First-principles data

* Li2LaCeS4 [P2/m]: DFT-r2SCAN electron effective mass m* 0.90 m_e
* monoclinic V2PtBaO8 [C2/m, monoclinic]: DFT-r2SCAN modulus of rigidity 29.4 GPa, elastic modulus 75.2 GPa, Poisson ratio (ν) 0.28, density 5.13 g/cm³, inverse volume compressibility 46.8 GPa, Ranganathan–Ostoja-Starzewski anisotropy index 1.1